Within scalar-relativistic PBE0, the isolated neutral Cl–Cd diatomic system (lowest electronic state found, head-on collision, vs. center-of-mass energy) (remark: not checked against measurements) is found to have a closest-approach distance at 1000 eV of 0.572 angstrom and a closest-approach distance at 3000 eV of 0.3884 angstrom.

the isolated neutral F–Pb diatomic system (lowest electronic state found, head-on collision, vs. center-of-mass energy) was studied in scalar-relativistic LDA (remark: not checked against measurements; lacks spin-orbit coupling, which matters here), where its closest-approach distance at 1 eV equals 1.511 angstrom, its closest-approach distance at 3 eV equals 1.467 angstrom, its closest-approach distance at 10 eV equals 1.361 angstrom, its closest-approach distance at 30 eV equals 1.202 angstrom and its closest-approach distance at 100 eV equals 0.971 angstrom.

Within scalar-relativistic PBE0, the isolated neutral Re–Pb diatomic system (lowest electronic state found, head-on collision, vs. center-of-mass energy) (remark: not checked against measurements; lacks spin-orbit coupling, which matters here) is found to have a closest-approach distance at 1 eV of 2.092 angstrom, a closest-approach distance at 3 eV of 2.001 angstrom, a closest-approach distance at 10 eV of 1.819 angstrom, a closest-approach distance at 30 eV of 1.588 angstrom and a closest-approach distance at 100 eV of 1.296 angstrom.

Within scalar-relativistic ωB97M-V, the isolated neutral F–Zr diatomic system (lowest electronic state found, head-on collision, vs. center-of-mass energy) (remark: not checked against measurements) is found to have a closest-approach distance at 1000 eV of 0.4495 angstrom and a closest-approach distance at 3000 eV of 0.2938 angstrom.

the isolated neutral H–Kr diatomic system (lowest electronic state found, head-on collision, vs. center-of-mass energy) was studied in scalar-relativistic r²SCAN (remark: not checked against measurements), where its closest-approach distance at 1000 eV equals 0.1728 angstrom and its closest-approach distance at 3000 eV equals 0.0903 angstrom.

an isolated pair of neutral Si and Rh atoms (lowest electronic state found, head-on collision, by centre-of-mass energy) was studied in scalar-relativistic PBE0 (remark: not checked against measurements), where its closest-approach distance at 1000 eV equals 0.528 angstrom and its closest-approach distance at 3000 eV equals 0.3579 angstrom.

Within scalar-relativistic LDA, the isolated neutral V–Pd diatomic system (lowest electronic state found, head-on collision, vs. center-of-mass energy) (remark: not checked against measurements) is found to have a closest-approach distance at 1 eV of 1.616 angstrom, a closest-approach distance at 3 eV of 1.551 angstrom, a closest-approach distance at 10 eV of 1.419 angstrom, a closest-approach distance at 30 eV of 1.246 angstrom, a closest-approach distance at 100 eV of 1.018 angstrom and a closest-approach distance at 300 eV of 0.805 angstrom.

the isolated neutral Kr–Ta diatomic system (lowest electronic state found, head-on collision, vs. center-of-mass energy) was studied in scalar-relativistic LDA (remark: not checked against measurements), where its closest-approach distance at 300 eV equals 0.925 angstrom, its closest-approach distance at 1000 eV equals 0.682 angstrom and its closest-approach distance at 3000 eV equals 0.504 angstrom.

Within scalar-relativistic LDA, an isolated pair of neutral O and Ag atoms (lowest electronic state found, head-on collision, by centre-of-mass energy) (remark: not checked against measurements) is found to have a closest-approach distance at 1 eV of 1.452 angstrom, a closest-approach distance at 3 eV of 1.391 angstrom, a closest-approach distance at 10 eV of 1.260 angstrom, a closest-approach distance at 30 eV of 1.085 angstrom, a closest-approach distance at 100 eV of 0.855 angstrom and a closest-approach distance at 300 eV of 0.653 angstrom.

the isolated neutral Sn–Hf diatomic system (lowest electronic state found, head-on collision, vs. center-of-mass energy) was studied in scalar-relativistic LDA (remark: not checked against measurements; lacks spin-orbit coupling, which matters here), where its closest-approach distance at 1 eV equals 1.980 angstrom, its closest-approach distance at 3 eV equals 1.901 angstrom, its closest-approach distance at 10 eV equals 1.733 angstrom, its closest-approach distance at 30 eV equals 1.511 angstrom and its closest-approach distance at 100 eV equals 1.231 angstrom.

Within scalar-relativistic PBE0, the isolated neutral Nb–W diatomic system (lowest electronic state found, head-on collision, vs. center-of-mass energy) (remark: not checked against measurements; lacks spin-orbit coupling, which matters here) is found to have a closest-approach distance at 1 eV of 1.678 angstrom, a closest-approach distance at 3 eV of 1.624 angstrom, a closest-approach distance at 10 eV of 1.513 angstrom, a closest-approach distance at 30 eV of 1.360 angstrom and a closest-approach distance at 100 eV of 1.147 angstrom.

the isolated neutral K–Ir diatomic system (lowest electronic state found, head-on collision, vs. center-of-mass energy) was studied in scalar-relativistic ωB97M-V (remark: not checked against measurements), where its closest-approach distance at 300 eV equals 0.846 angstrom, its closest-approach distance at 1000 eV equals 0.617 angstrom and its closest-approach distance at 3000 eV equals 0.4363 angstrom.

an isolated pair of neutral N and Ca atoms (lowest electronic state found, head-on collision, by centre-of-mass energy) was studied in scalar-relativistic ωB97M-V (remark: not checked against measurements), where its closest-approach distance at 3000 eV equals 0.2059 angstrom.

the isolated neutral As–Hg diatomic system (lowest electronic state found, head-on collision, vs. center-of-mass energy) was studied in scalar-relativistic MP2 (remark: not checked against measurements), where its closest-approach distance at 1 eV equals 2.277 angstrom, its closest-approach distance at 3 eV equals 1.964 angstrom, its closest-approach distance at 10 eV equals 1.694 angstrom, its closest-approach distance at 30 eV equals 1.445 angstrom, its closest-approach distance at 100 eV equals 1.173 angstrom and its closest-approach distance at 300 eV equals 0.937 angstrom.

the isolated neutral Sc–Mo diatomic system (lowest electronic state found, head-on collision, vs. center-of-mass energy) was studied in scalar-relativistic LDA (remark: not checked against measurements), where its closest-approach distance at 1000 eV equals 0.574 angstrom and its closest-approach distance at 3000 eV equals 0.3943 angstrom.

the isolated neutral Cu–As diatomic system (lowest electronic state found, head-on collision, vs. center-of-mass energy) was studied in scalar-relativistic Hartree-Fock (remark: not checked against measurements), where its closest-approach distance at 1 eV equals 1.918 angstrom, its closest-approach distance at 3 eV equals 1.751 angstrom, its closest-approach distance at 10 eV equals 1.503 angstrom, its closest-approach distance at 30 eV equals 1.256 angstrom, its closest-approach distance at 100 eV equals 1.000 angstrom and its closest-approach distance at 300 eV equals 0.793 angstrom.

an isolated pair of neutral Cl and Pd atoms (lowest electronic state found, head-on collision, by centre-of-mass energy) was studied in scalar-relativistic PBE0 (remark: not checked against measurements), where its closest-approach distance at 1000 eV equals 0.561 angstrom and its closest-approach distance at 3000 eV equals 0.3836 angstrom.

an isolated pair of neutral La and Hg atoms (lowest electronic state found, head-on collision, by centre-of-mass energy) was studied in scalar-relativistic ωB97M-V (remark: not checked against measurements), where its closest-approach distance at 1000 eV equals 0.784 angstrom and its closest-approach distance at 3000 eV equals 0.578 angstrom.

Within scalar-relativistic ωB97M-V, the isolated neutral S–Xe diatomic system (lowest electronic state found, head-on collision, vs. center-of-mass energy) (remark: not checked against measurements) is found to have a closest-approach distance at 1000 eV of 0.586 angstrom and a closest-approach distance at 3000 eV of 0.3927 angstrom.

the isolated neutral P–Te diatomic system (lowest electronic state found, head-on collision, vs. center-of-mass energy) was studied in scalar-relativistic ωB97M-V (remark: not checked against measurements), where its closest-approach distance at 1000 eV equals 0.570 angstrom and its closest-approach distance at 3000 eV equals 0.3829 angstrom.

Within scalar-relativistic PBE0, the isolated neutral Cu–Hf diatomic system (lowest electronic state found, head-on collision, vs. center-of-mass energy) (remark: not checked against measurements) is found to have a closest-approach distance at 300 eV of 0.854 angstrom, a closest-approach distance at 1000 eV of 0.646 angstrom and a closest-approach distance at 3000 eV of 0.4715 angstrom.

an isolated pair of neutral F and Mg atoms (lowest electronic state found, head-on collision, by centre-of-mass energy) was studied in scalar-relativistic PBE0 (remark: not checked against measurements), where its closest-approach distance at 1 eV equals 1.291 angstrom, its closest-approach distance at 3 eV equals 1.243 angstrom, its closest-approach distance at 10 eV equals 1.135 angstrom, its closest-approach distance at 30 eV equals 0.977 angstrom, its closest-approach distance at 100 eV equals 0.715 angstrom and its closest-approach distance at 300 eV equals 0.4913 angstrom.

Within scalar-relativistic CCSD(T), the isolated neutral Hf–Pb diatomic system (lowest electronic state found, head-on collision, vs. center-of-mass energy) (remark: not checked against measurements; lacks spin-orbit coupling, which matters here) is found to have a closest-approach distance at 1 eV of 2.114 angstrom, a closest-approach distance at 3 eV of 2.016 angstrom, a closest-approach distance at 10 eV of 1.823 angstrom, a closest-approach distance at 30 eV of 1.583 angstrom and a closest-approach distance at 100 eV of 1.287 angstrom.

an isolated pair of neutral Ge and Lu atoms (lowest electronic state found, head-on collision, by centre-of-mass energy) was studied in scalar-relativistic ωB97M-V (remark: not checked against measurements), where its closest-approach distance at 1000 eV equals 0.660 angstrom and its closest-approach distance at 3000 eV equals 0.4835 angstrom.

Within scalar-relativistic MP2, the isolated neutral P–Pb diatomic system (lowest electronic state found, head-on collision, vs. center-of-mass energy) (remark: not checked against measurements; lacks spin-orbit coupling, which matters here) is found to have a closest-approach distance at 1 eV of 1.847 angstrom, a closest-approach distance at 3 eV of 1.763 angstrom, a closest-approach distance at 10 eV of 1.594 angstrom, a closest-approach distance at 30 eV of 1.370 angstrom and a closest-approach distance at 100 eV of 1.088 angstrom.

an isolated pair of neutral Rb and Mo atoms (lowest electronic state found, head-on collision, by centre-of-mass energy) was studied in scalar-relativistic r²SCAN (remark: not checked against measurements), where its closest-approach distance at 1 eV equals 2.417 angstrom, its closest-approach distance at 3 eV equals 2.105 angstrom, its closest-approach distance at 10 eV equals 1.758 angstrom, its closest-approach distance at 30 eV equals 1.466 angstrom, its closest-approach distance at 100 eV equals 1.164 angstrom and its closest-approach distance at 300 eV equals 0.907 angstrom.

Within scalar-relativistic r²SCAN, the isolated neutral Be–Ag diatomic system (lowest electronic state found, head-on collision, vs. center-of-mass energy) (remark: not checked against measurements) is found to have a closest-approach distance at 1000 eV of 0.3603 angstrom and a closest-approach distance at 3000 eV of 0.2233 angstrom.

Within scalar-relativistic ωB97M-V, the isolated neutral Ti–Bi diatomic system (lowest electronic state found, head-on collision, vs. center-of-mass energy) (remark: not checked against measurements) is found to have a closest-approach distance at 300 eV of 0.903 angstrom, a closest-approach distance at 1000 eV of 0.655 angstrom and a closest-approach distance at 3000 eV of 0.466 angstrom.

Within scalar-relativistic CCSD(T), the isolated neutral Ca–Ni diatomic system (lowest electronic state found, head-on collision, vs. center-of-mass energy) (remark: not checked against measurements) is found to have a closest-approach distance at 1 eV of 1.647 angstrom, a closest-approach distance at 3 eV of 1.527 angstrom, a closest-approach distance at 10 eV of 1.345 angstrom, a closest-approach distance at 30 eV of 1.147 angstrom, a closest-approach distance at 100 eV of 0.904 angstrom and a closest-approach distance at 300 eV of 0.697 angstrom.

an isolated pair of neutral Cs and Tl atoms (lowest electronic state found, head-on collision, by centre-of-mass energy) was studied in scalar-relativistic MP2 (remark: not checked against measurements), where its closest-approach distance at 300 eV equals 1.058 angstrom, its closest-approach distance at 1000 eV equals 0.792 angstrom and its closest-approach distance at 3000 eV equals 0.580 angstrom.

Within scalar-relativistic PBE0, an isolated pair of neutral Ne and Br atoms (lowest electronic state found, head-on collision, by centre-of-mass energy) (remark: not checked against measurements) is found to have a closest-approach distance at 1000 eV of 0.4454 angstrom and a closest-approach distance at 3000 eV of 0.2921 angstrom.

Within scalar-relativistic Hartree-Fock, the isolated neutral P–In diatomic system (lowest electronic state found, head-on collision, vs. center-of-mass energy) (remark: not checked against measurements) is found to have a closest-approach distance at 1000 eV of 0.557 angstrom and a closest-approach distance at 3000 eV of 0.3775 angstrom.